First-principles data

According to r2SCAN+rVV10, the orthorhombic Ga(111)/cubic C(110) interface, lattice match 3 has a minimum interfacial distance of 2.03 Å.